| compound | symmetry | case | theory | theoretical VBM–CBM gap [eV] | experimental value |
|---|---|---|---|---|---|
| h-boron nitride | P6$_{3}$/mmc | -1.5% biaxial strain in the (0001) plane, other dimensions held | HSE06@PBE | 4.95 | unstrained BN (hexagonal, P63/mmc): band gap = 6.0 eV (direct) |